DFT results

DFT-HSE06 predicts that a neutral Ni vacancy (11-fold site) in Ni8InSn2 (space group Immm) (33-atom cell, from the pure elements) (remark: doubtful: it includes the strain energy of another functional's geometry) has a ΔEf of 0.8 eV.
DFT-PBEsol gives the point defect Bi_Sn in GaSnF5 (space group C2/c) (x_Bi = 25%) (remark: doubtful: the cells may differ in a second way, such as a distortion that only some of them made, so their differences needn't come from the stated change) a lattice parameter a of 8.593 Å, a b-axis lattice constant of 6.957 Å, a cell length c of 7.404 Å, an average nearest-neighbor distance at the 4-coordinate dopant site of 2.294 Å and a relative variation of the volume per atom of -2.025 %.
DD-r2SCANH gives the point defect Ir_Ge^{0} in IrCuGeS4 (space group Imma) (simulation box of 28 atoms) a computed largest energy gap near the Fermi level of 1.233 eV and a computed energy gap between occupied and unoccupied states of 0.000 eV.
DFT-PBEsol gives the (100) surface of SrMgGaGe2 (space group I-4m2) (6.5 Å film) a computed bandgap of 0.0 eV.